DFT (r2SCAN) predicts that RbAgAlF6 (C2) has a ⟨dNN⟩ (Al site, 6-fold coordination) of 1.819 Å.
DFT (r2SCAN) gives SrSi4O9 (P-6c2) a static εr of 8.7.
hybrid DFT (HSE06) predicts that SnHgAu2SSe3 (Cm) (remark: doubtful: the k-points may have missed a band edge, or a crossing of bands) has a computed energy gap of 0.29 eV.
DFT (r2SCAN) gives stannite Cu2CdSnS4 (I-42m) (+3.6% uniaxial strain along [100], other dimensions held) (remark: without LO-TO splitting) a highest phonon wavenumber at q = 0 (without LO–TO splitting) of 329 cm⁻¹.